{"compound": "H-covered Ge(111) with one adatom bound to each topmost Ge", "system": "etch step (*Ge)SiHCl2 + HF(g) → *GeH + SiHCl2F(g) (HF breaking the last Si-Ge back bond), 1.25 nm² supercell", "method": "transition-state theory on rev-vdW-DF2//r²SCAN+rVV10", "remark": "r2SCAN+rVV10 missed its lab check on barriers", "log10 of the rate of crossing the barrier in s⁻¹ (from the gas at 1 Torr, per free site, 25 °C)": -16.8, "log10 of the rate of crossing the barrier in s⁻¹ (from the gas at 1 Torr, per free site, 250 °C)": -8.4, "log10 of the rate of crossing the barrier in s⁻¹ (from the gas at 1 Torr, per free site, 600 °C)": -3.9, "log10 of the rate constant of crossing the barrier in s⁻¹ (from the adsorbed state, 25 °C)": -10.7, "log10 of the rate constant of crossing the barrier in s⁻¹ (from the adsorbed state, 250 °C)": -1.2}
{"compound": "β-phase Si₃N₄ (101̄0) surface functionalized with NH₂ at 4.5 groups/nm² and NH at 4.5 groups/nm²", "system": "etch step (*N)3Si(NH2) + HCl(g) → (*N)3SiCl + NH3(g) (HCl replacing NH2), 1.32 nm² supercell", "method": "transition-state theory on HSE06-D3(BJ)//r²SCAN+rVV10 with a ωB97M-V cluster correction", "remark": "r2SCAN+rVV10 missed its lab check on barriers; a higher saddle may lie on the way; a lower path may exist; the saddle covers only a later part of the step", "log10 of the rate of crossing the barrier in s⁻¹ (from the gas at 1 Torr, per free site, 600 °C)": 1.5}
{"compound": "Si(100)-(2×1), with one Br on each dimer atom", "system": "etch step (*Si)2(*SiBr)SiBr + Cl2(g) → (*Si)2SiBrCl + *SiBrCl (Cl2 breaking the Si-Si dimer bond), 1.18 nm² cell", "method": "transition-state theory on HSE06-D3(BJ)//r²SCAN+rVV10 with a ωB97M-V cluster correction", "remark": "r2SCAN+rVV10 missed its lab check on barriers; a lower path may exist", "log10 of the rate of crossing the barrier in s⁻¹ (from the gas at 1 Torr, per free site, 25 °C)": -16.8, "log10 of the rate of crossing the barrier in s⁻¹ (from the gas at 1 Torr, per free site, 250 °C)": -8.5, "log10 of the rate of crossing the barrier in s⁻¹ (from the gas at 1 Torr, per free site, 600 °C)": -4.0, "log10 of the rate constant of crossing the barrier in s⁻¹ (from the adsorbed state, 25 °C)": -9.8, "log10 of the rate constant of crossing the barrier in s⁻¹ (from the adsorbed state, 250 °C)": -0.6}
{"compound": "α-cristobalite SiO₂(101) with 4.9 × 10¹⁴ F atoms per cm²", "system": "etch step (*O)SiF3 + F(g) → *O• + SiF4(g) (F• breaking the last Si-O back bond, from the Si side; once the site has reacted with 2 HF), surface unit cell of 1.63 nm²", "method": "transition-state theory on HSE06-D3(BJ)//r²SCAN+rVV10 with a CCSD(T) cluster correction", "remark": "this method missed its lab check on barriers; a barrierless path may exist; semilocal DFT tends to lower or remove radicals' barriers", "log10 of the rate of crossing the barrier in s⁻¹ (from the gas at 1 Torr, per free site, 25 °C)": -7.3, "log10 of the rate of crossing the barrier in s⁻¹ (from the gas at 1 Torr, per free site, 250 °C)": -2.4, "log10 of the rate of crossing the barrier in s⁻¹ (from the gas at 1 Torr, per free site, 600 °C)": 0.2}
{"compound": "GaN (101̄0) surface, otherwise clean", "system": "reaction N2H4(g) + CH3* → N2H3* + CH4(g) (exchange with a surface group; the molecule's H atom bonds to the surface group's C atom, and the rest of the molecule stays on the surface) at a surface Ga atom, H adsorbed on a neighbouring N atom, 1.32 nm² slab cell", "method": "transition-state theory on HSE06-D3(BJ)//r²SCAN+rVV10", "remark": "not checked against measurements", "log10 of the rate of crossing the barrier in s⁻¹ (from the gas at 1 Torr, per free site, 700 °C)": 1.8, "log10 of the rate of crossing the barrier in s⁻¹ (from the gas at 1 Torr, per free site, 900 °C)": 1.8, "log10 of the rate of crossing the barrier in s⁻¹ (from the gas at 1 Torr, per free site, 1100 °C)": 1.9, "log10 of the rate constant of crossing the barrier in s⁻¹ (from the adsorbed state, 700 °C)": 3.4, "log10 of the rate constant of crossing the barrier in s⁻¹ (from the adsorbed state, 900 °C)": 5.1, "log10 of the rate constant of crossing the barrier in s⁻¹ (from the adsorbed state, 1100 °C)": 6.4}
{"compound": "bare (010) surface of α-MoO₃", "system": "ligand transfer O* + POCl3 → O-POCl2* + Cl*, which hands Cl to a top Mo atom (originally bonded to 6 O), surface unit cell of 1.29 nm²", "method": "transition-state theory on rev-vdW-DF2//r²SCAN+rVV10", "remark": "not checked against measurements; the slab may be too thin", "log10 of the rate of crossing the barrier in s⁻¹ (from the gas at 1 Torr, per free site, 150 °C)": -20.5, "log10 of the rate of crossing the barrier in s⁻¹ (from the gas at 1 Torr, per free site, 250 °C)": -16.6, "log10 of the rate of crossing the barrier in s⁻¹ (from the gas at 1 Torr, per free site, 350 °C)": -13.8, "log10 of the rate constant of crossing the barrier in s⁻¹ (from the adsorbed state, 150 °C)": -12.6, "log10 of the rate constant of crossing the barrier in s⁻¹ (from the adsorbed state, 250 °C)": -7.9, "log10 of the rate constant of crossing the barrier in s⁻¹ (from the adsorbed state, 350 °C)": -4.8}
{"compound": "bare zinc-blende ZnS(110)", "system": "etch step SOCl2(g) → Cl (on 1 Zn) + SOCl (on 1 S) (SOCl2 breaking its S-Cl bond), surface unit cell of 1.22 nm²", "method": "transition-state theory on ωB97M-V//r²SCAN+rVV10", "remark": "not checked against measurements; the saddle may be that of another motion", "log10 of the rate of crossing the barrier in s⁻¹ (from the gas at 1 Torr, per free site, 25 °C)": 4.3, "log10 of the rate of crossing the barrier in s⁻¹ (from the gas at 1 Torr, per free site, 250 °C)": 2.9, "log10 of the rate of crossing the barrier in s⁻¹ (from the gas at 1 Torr, per free site, 600 °C)": 2.3, "log10 of the rate constant of crossing the barrier in s⁻¹ (from the adsorbed state, 25 °C)": 4.9, "log10 of the rate constant of crossing the barrier in s⁻¹ (from the adsorbed state, 250 °C)": 8.3, "log10 of the rate constant of crossing the barrier in s⁻¹ (from the adsorbed state, 600 °C)": 10.2}
{"compound": "Pt(111)-(2×2)-O, with O at 0.25 ML in fcc hollows", "system": "etch step HCl(g) → Cl (on 1 Pt) + H (on 1 O) (HCl splitting its H-Cl bond, starting over Pt and O), surface unit cell of 1.07 nm²", "method": "transition-state theory on rev-vdW-DF2//r²SCAN+rVV10", "remark": "not checked against measurements; its electronic state is in doubt", "log10 of the rate of crossing the barrier in s⁻¹ (from the gas at 1 Torr, per free site, 600 °C)": 4.3}
{"compound": "AlSb (110) surface, otherwise clean", "system": "reaction H2(g) + CH3* → H* + CH4(g) (exchange with a surface group; the molecule's H atom bonds to the surface group's C atom, and the rest of the molecule stays on the surface) at a surface Al atom, H adsorbed on a neighbouring Sb atom, 1.61 nm² slab cell", "method": "transition-state theory on ωB97M-V//r²SCAN+rVV10", "remark": "not checked against measurements", "log10 of the rate of crossing the barrier in s⁻¹ (from the gas at 1 Torr, per free site, 400 °C)": -7.7, "log10 of the rate of crossing the barrier in s⁻¹ (from the gas at 1 Torr, per free site, 550 °C)": -5.7, "log10 of the rate of crossing the barrier in s⁻¹ (from the gas at 1 Torr, per free site, 700 °C)": -4.3}
{"compound": "diamond(100)-(2×1):H, one H on each dimer atom", "system": "etch step (*C)2(*CH)CH + H(g) → (*C)2CH2 + *CH• (H• breaking the C-C dimer bond), surface unit cell of 1.01 nm²", "method": "transition-state theory on RPBE//r²SCAN+rVV10", "remark": "r2SCAN+rVV10 missed its lab check on barriers; semilocal DFT tends to lower or remove radicals' barriers", "log10 of the rate of crossing the barrier in s⁻¹ (from the gas at 1 Torr, per free site, 25 °C)": -22.1, "log10 of the rate of crossing the barrier in s⁻¹ (from the gas at 1 Torr, per free site, 250 °C)": -10.3, "log10 of the rate of crossing the barrier in s⁻¹ (from the gas at 1 Torr, per free site, 600 °C)": -4.0}
{"compound": "AlN (101̄0) surface, otherwise clean", "system": "reaction Ga(CH3)3(g) + NH2* → NH(Ga(CH3)2)* + CH4(g) (exchange with a surface group; the two bonds swap partners) at a surface Al atom, H adsorbed on a neighbouring N atom, 1.23 nm² slab cell", "method": "transition-state theory on HSE06-D3(BJ)//r²SCAN+rVV10", "remark": "not checked against measurements; other bonds change too; the reference surface relaxed to a lower form; the surface rearranged as it relaxed", "log10 of the rate of crossing the barrier in s⁻¹ (from the gas at 1 Torr, per free site, 1350 °C)": 4.0, "log10 of the rate of crossing the barrier in s⁻¹ (from the gas at 1 Torr, per free site, 1600 °C)": 3.5}
{"compound": "fluorinated α-Al2O3(0001), with 10.2 F per nm²", "system": "ligand transfer F* + SiCl(CH3)3 → Cl* + SiF(CH3)3, which hands Cl to a top Al atom (originally bonded to 2 O and 2 F), 1.37 nm² cell", "method": "transition-state theory on ωB97M-V//r²SCAN+rVV10", "remark": "r2SCAN+rVV10 missed its lab check on barriers; the products lie above the transition state; the starting site has a lower form", "log10 of the rate of crossing the barrier in s⁻¹ (from the gas at 1 Torr, per free site, 150 °C)": 4.2, "log10 of the rate of crossing the barrier in s⁻¹ (from the gas at 1 Torr, per free site, 250 °C)": 3.5, "log10 of the rate of crossing the barrier in s⁻¹ (from the gas at 1 Torr, per free site, 350 °C)": 3.0, "log10 of the rate constant of crossing the barrier in s⁻¹ (from the adsorbed state, 150 °C)": 6.6, "log10 of the rate constant of crossing the barrier in s⁻¹ (from the adsorbed state, 250 °C)": 7.6, "log10 of the rate constant of crossing the barrier in s⁻¹ (from the adsorbed state, 350 °C)": 8.4}
{"compound": "Si0.5Ge0.5(100)-(2×1), with one Cl on each dimer atom", "system": "etch step Cl2(g) → Cl (held as an anion, near the surface but with no covalent bond to it) + Cl (on its neighbour Si and a further Ge), with the surface's Si-Ge parted (the first reaction of Cl2 near the Si-Si back bond of (*Ge)(*Si)SiCl2; once the site has reacted with 1 Cl2), 1.22 nm² cell", "method": "transition-state theory on RPBE//r²SCAN+rVV10", "remark": "r2SCAN+rVV10 missed its lab check on barriers; a higher saddle may lie on the way; another bond may react more easily; includes the strain of a crowded layer; one random arrangement of the alloy", "log10 of the rate of crossing the barrier in s⁻¹ (from the gas at 1 Torr, per free site, 25 °C)": -21.9, "log10 of the rate of crossing the barrier in s⁻¹ (from the gas at 1 Torr, per free site, 250 °C)": -11.4, "log10 of the rate of crossing the barrier in s⁻¹ (from the gas at 1 Torr, per free site, 600 °C)": -5.6}
{"compound": "β-ZrF₄(100) slab", "system": "ligand transfer F* + SiCl3(CH3) → Cl* + SiFCl2(CH3), which hands Cl to a top Zr atom (originally bonded to 6 F), surface unit cell of 1.54 nm²", "method": "transition-state theory on HSE06-D3(BJ)//r²SCAN+rVV10", "remark": "r2SCAN+rVV10 missed its lab check on barriers", "log10 of the rate of crossing the barrier in s⁻¹ (from the gas at 1 Torr, per free site, 150 °C)": -3.4, "log10 of the rate of crossing the barrier in s⁻¹ (from the gas at 1 Torr, per free site, 250 °C)": -2.8, "log10 of the rate of crossing the barrier in s⁻¹ (from the gas at 1 Torr, per free site, 350 °C)": -2.4, "log10 of the rate constant of crossing the barrier in s⁻¹ (from the adsorbed state, 150 °C)": 1.3, "log10 of the rate constant of crossing the barrier in s⁻¹ (from the adsorbed state, 250 °C)": 3.3, "log10 of the rate constant of crossing the barrier in s⁻¹ (from the adsorbed state, 350 °C)": 4.7}
{"compound": "otherwise clean InAs(001)-β2(2×4)", "system": "reaction AsH3(g) + CH3* → AsH2* + CH4(g) (exchange with a surface group; the molecule's H atom bonds to the surface group's C atom, and the rest of the molecule stays on the surface) at a surface In atom at the trench's edge, a neighbouring As bears H, 2.96 nm² cell", "method": "transition-state theory on RPBE//r²SCAN+rVV10", "remark": "not checked against measurements", "log10 of the rate of crossing the barrier in s⁻¹ (from the gas at 1 Torr, per free site, 400 °C)": -7.0, "log10 of the rate of crossing the barrier in s⁻¹ (from the gas at 1 Torr, per free site, 550 °C)": -5.3, "log10 of the rate of crossing the barrier in s⁻¹ (from the gas at 1 Torr, per free site, 700 °C)": -4.1}
{"compound": "LaF3(0001)", "system": "ligand transfer F* + AlCl(CH3)2 → CH3* + AlFCl(CH3), which hands CH3 to a top La atom (originally bonded to 9 F; already with 2 CH3 in place of as many F), 1.33 nm² cell", "method": "transition-state theory on rev-vdW-DF2//r²SCAN+rVV10", "remark": "r2SCAN+rVV10 missed its lab check on barriers; a higher saddle may lie on the way; the products lie above the transition state", "log10 of the rate of crossing the barrier in s⁻¹ (from the gas at 1 Torr, per free site, 350 °C)": -5.2, "log10 of the rate constant of crossing the barrier in s⁻¹ (from the adsorbed state, 150 °C)": -11.8, "log10 of the rate constant of crossing the barrier in s⁻¹ (from the adsorbed state, 250 °C)": -7.2, "log10 of the rate constant of crossing the barrier in s⁻¹ (from the adsorbed state, 350 °C)": -4.0}
{"compound": "4H-SiC(0001) surface with each topmost Si atom terminated by one H atom", "system": "etch step (*C)3Si• + COF2(g) → (*C)3SiF + COF(g) (the dangling bond taking F from COF2), 0.98 nm² supercell", "method": "transition-state theory on r²SCAN+rVV10", "remark": "this method missed its lab check on barriers; on the hexagonally stacked one of this polytype's two terraces; semilocal DFT tends to lower or remove radicals' barriers", "log10 of the rate of crossing the barrier in s⁻¹ (from the gas at 1 Torr, per free site, 25 °C)": -9.8, "log10 of the rate of crossing the barrier in s⁻¹ (from the gas at 1 Torr, per free site, 250 °C)": -4.3, "log10 of the rate of crossing the barrier in s⁻¹ (from the gas at 1 Torr, per free site, 600 °C)": -1.1, "log10 of the rate constant of crossing the barrier in s⁻¹ (from the adsorbed state, 25 °C)": -1.7, "log10 of the rate constant of crossing the barrier in s⁻¹ (from the adsorbed state, 250 °C)": 4.5}
{"compound": "InP (110) surface, otherwise clean", "system": "reaction AsH3(g) + Cl* → AsH2* + HCl(g) (exchange with a surface group; the molecule's H atom bonds to the surface group's Cl atom, and the rest of the molecule stays on the surface) at a surface In atom, H adsorbed on a neighbouring P atom, 1.47 nm² slab cell", "method": "transition-state theory on RPBE//r²SCAN+rVV10", "remark": "not checked against measurements; the barrier may be largely the molecule's release from another site; the products lie above the transition state; the saddle may be that of another motion", "log10 of the rate of crossing the barrier in s⁻¹ (from the gas at 1 Torr, per free site, 400 °C)": -3.4, "log10 of the rate of crossing the barrier in s⁻¹ (from the gas at 1 Torr, per free site, 550 °C)": -2.1, "log10 of the rate of crossing the barrier in s⁻¹ (from the gas at 1 Torr, per free site, 700 °C)": -1.3}
{"compound": "adsorbate-free anatase TiO₂(101)", "system": "ligand transfer O* + MoF6 → O-MoF5* + F*, which hands F to a top Ti atom (originally bonded to 5 O), surface unit cell of 1.55 nm²", "method": "transition-state theory on RPBE//r²SCAN+rVV10", "remark": "not checked against measurements; a barrierless path may exist; a lower path may exist", "log10 of the rate of crossing the barrier in s⁻¹ (from the gas at 1 Torr, per free site, 150 °C)": -7.3, "log10 of the rate of crossing the barrier in s⁻¹ (from the gas at 1 Torr, per free site, 250 °C)": -5.6, "log10 of the rate of crossing the barrier in s⁻¹ (from the gas at 1 Torr, per free site, 350 °C)": -4.5}
{"compound": "hydrogen-covered germanium (001) 2×1 surface", "system": "reaction Si2H6(g) + H* → SiH3* + SiH4(g) (exchange with a surface group; the molecule's Si atom gives one of its own H atoms to the leaving group, and takes the surface's) at a surface Sn atom next to Ge, surface cell area 2.56 nm²", "method": "transition-state theory on HSE06-D3(BJ)//r²SCAN+rVV10", "remark": "not checked against measurements", "log10 of the rate of crossing the barrier in s⁻¹ (from the gas at 1 Torr, per free site, 300 °C)": -10.0, "log10 of the rate of crossing the barrier in s⁻¹ (from the gas at 1 Torr, per free site, 400 °C)": -8.1, "log10 of the rate of crossing the barrier in s⁻¹ (from the gas at 1 Torr, per free site, 500 °C)": -6.7, "log10 of the rate constant of crossing the barrier in s⁻¹ (from the adsorbed state, 300 °C)": -3.5, "log10 of the rate constant of crossing the barrier in s⁻¹ (from the adsorbed state, 400 °C)": -1.1, "log10 of the rate constant of crossing the barrier in s⁻¹ (from the adsorbed state, 500 °C)": 0.7}
{"compound": "SnF₄(001) slab", "system": "ligand transfer F* + SiCl3(CH3) → Cl* + SiFCl2(CH3), which hands Cl to a top Sn atom (originally bonded to 6 F), surface unit cell of 1.65 nm²", "method": "transition-state theory on rev-vdW-DF2//r²SCAN+rVV10", "remark": "r2SCAN+rVV10 missed its lab check on barriers", "log10 of the rate of crossing the barrier in s⁻¹ (from the gas at 1 Torr, per free site, 150 °C)": -7.1, "log10 of the rate of crossing the barrier in s⁻¹ (from the gas at 1 Torr, per free site, 250 °C)": -5.8, "log10 of the rate of crossing the barrier in s⁻¹ (from the gas at 1 Torr, per free site, 350 °C)": -4.8, "log10 of the rate constant of crossing the barrier in s⁻¹ (from the adsorbed state, 150 °C)": 2.1, "log10 of the rate constant of crossing the barrier in s⁻¹ (from the adsorbed state, 250 °C)": 3.9, "log10 of the rate constant of crossing the barrier in s⁻¹ (from the adsorbed state, 350 °C)": 5.1}
{"compound": "amorphous HfF₄", "system": "ligand transfer F* + AlH(CH3)2 → H* + AlF(CH3)2, which hands H to a top Hf atom (originally bonded to 6 F), surface unit cell of 1.39 nm²", "method": "transition-state theory on RPBE//r²SCAN+rVV10", "remark": "r2SCAN+rVV10 missed its lab check on barriers; a lower path may exist; one site of one small amorphous model; the barrier may be largely the molecule's release from another site; the products lie above the transition state", "log10 of the rate of crossing the barrier in s⁻¹ (from the gas at 1 Torr, per free site, 350 °C)": -2.0, "log10 of the rate constant of crossing the barrier in s⁻¹ (from the adsorbed state, 150 °C)": -1.7, "log10 of the rate constant of crossing the barrier in s⁻¹ (from the adsorbed state, 250 °C)": 1.0, "log10 of the rate constant of crossing the barrier in s⁻¹ (from the adsorbed state, 350 °C)": 2.8}
{"compound": "hydroxylated m-HfO₂(1̄11) with 2.3 terminal and 2.3 bridging OH groups per nm²", "system": "reaction O-H* + InMe3 → O-InMe2* + CH4 (first ligand exchange), surface cell area 1.31 nm²", "method": "transition-state theory on RPBE//r²SCAN+rVV10", "remark": "r2SCAN+rVV10 missed its lab check on barriers", "log10 of the rate of crossing the barrier in s⁻¹ (from the gas at 1 Torr, per free site, 100 °C)": -15.9, "log10 of the rate of crossing the barrier in s⁻¹ (from the gas at 1 Torr, per free site, 200 °C)": -12.8, "log10 of the rate of crossing the barrier in s⁻¹ (from the gas at 1 Torr, per free site, 300 °C)": -10.8, "log10 of the rate of crossing the barrier in s⁻¹ (from the gas at 1 Torr, per free site, 400 °C)": -9.3}
{"compound": "clean GaAs (110) facet", "system": "reaction PH3(g) → PH2* + H* (dissociative adsorption; PH2 goes to the Ga atom and H to the N atom) at two bonded surface atoms (bare Ga and bare N), surface cell area 1.35 nm²", "method": "transition-state theory on HSE06-D3(BJ)//r²SCAN+rVV10", "remark": "r2SCAN+rVV10 missed its lab check on barriers", "log10 of the rate of crossing the barrier in s⁻¹ (from the gas at 1 Torr, per free site, 400 °C)": 1.9, "log10 of the rate of crossing the barrier in s⁻¹ (from the gas at 1 Torr, per free site, 550 °C)": 2.1, "log10 of the rate of crossing the barrier in s⁻¹ (from the gas at 1 Torr, per free site, 700 °C)": 2.3, "log10 of the rate constant of crossing the barrier in s⁻¹ (from the adsorbed state, 400 °C)": 5.5, "log10 of the rate constant of crossing the barrier in s⁻¹ (from the adsorbed state, 550 °C)": 6.8, "log10 of the rate constant of crossing the barrier in s⁻¹ (from the adsorbed state, 700 °C)": 7.7}
{"compound": "clean GaAs(110)", "system": "reaction PH3(g) → PH2* + H* (dissociative adsorption; PH2 goes to the Ga atom and H to the Bi atom) at two bonded surface atoms (bare Ga and bare Bi), 1.35 nm² cell", "method": "transition-state theory on HSE06-D3(BJ)//r²SCAN+rVV10", "remark": "r2SCAN+rVV10 missed its lab check on barriers; a higher saddle may lie on the way", "log10 of the rate of crossing the barrier in s⁻¹ (from the gas at 1 Torr, per free site, 400 °C)": -2.5, "log10 of the rate of crossing the barrier in s⁻¹ (from the gas at 1 Torr, per free site, 550 °C)": -1.5, "log10 of the rate of crossing the barrier in s⁻¹ (from the gas at 1 Torr, per free site, 700 °C)": -0.7, "log10 of the rate constant of crossing the barrier in s⁻¹ (from the adsorbed state, 400 °C)": 1.4, "log10 of the rate constant of crossing the barrier in s⁻¹ (from the adsorbed state, 550 °C)": 3.6, "log10 of the rate constant of crossing the barrier in s⁻¹ (from the adsorbed state, 700 °C)": 5.1}
{"compound": "hydroxylated hexagonal La2O3(0001), with 10.0 OH per nm²", "system": "reaction O-H* + InMe3 → O-InMe2* + CH4 (first ligand exchange), 1.20 nm² cell", "method": "transition-state theory on RPBE//r²SCAN+rVV10", "remark": "r2SCAN+rVV10 missed its lab check on barriers", "log10 of the rate of crossing the barrier in s⁻¹ (from the gas at 1 Torr, per free site, 200 °C)": -7.5, "log10 of the rate of crossing the barrier in s⁻¹ (from the gas at 1 Torr, per free site, 300 °C)": -6.4, "log10 of the rate of crossing the barrier in s⁻¹ (from the gas at 1 Torr, per free site, 400 °C)": -5.6, "log10 of the rate constant of crossing the barrier in s⁻¹ (from the adsorbed state, 100 °C)": -0.1, "log10 of the rate constant of crossing the barrier in s⁻¹ (from the adsorbed state, 200 °C)": 2.5, "log10 of the rate constant of crossing the barrier in s⁻¹ (from the adsorbed state, 300 °C)": 4.2}
{"compound": "clean GaN(10-10)", "system": "reaction Ga(CH3)3(g) → Ga(CH3)2* + CH3* (dissociative adsorption; Ga(CH3)2 goes to the N atom and CH3 to the B atom) at two bonded surface atoms (bare B and bare N), 1.32 nm² cell", "method": "transition-state theory on rev-vdW-DF2//r²SCAN+rVV10", "remark": "r2SCAN+rVV10 missed its lab check on barriers", "log10 of the rate of crossing the barrier in s⁻¹ (from the gas at 1 Torr, per free site, 700 °C)": 0.1, "log10 of the rate of crossing the barrier in s⁻¹ (from the gas at 1 Torr, per free site, 900 °C)": 0.0, "log10 of the rate of crossing the barrier in s⁻¹ (from the gas at 1 Torr, per free site, 1100 °C)": -0.1, "log10 of the rate constant of crossing the barrier in s⁻¹ (from the adsorbed state, 700 °C)": 8.1, "log10 of the rate constant of crossing the barrier in s⁻¹ (from the adsorbed state, 900 °C)": 8.8, "log10 of the rate constant of crossing the barrier in s⁻¹ (from the adsorbed state, 1100 °C)": 9.3}